We ran r2SCAN+rVV10 on Mg2Be6Te3Se5 in Pm and found that its density ρ is 4.31 g/cm3 and its cohesive energy of the solid is 3.84 eV per atom.
We ran r2SCAN+rVV10 on Ag18Ba3K2 in #191 and found that its magnetization M is 0.00 μ_B/atom.
When Mo4IrSc3O16 in #71 is calculated with r2SCAN+U, the density ρ is 5.84 g/cm3.
When Ba2PO4Br in #57 is calculated with G₀W₀@r2SCAN, the computed G₀W₀ gap is 7.12 eV.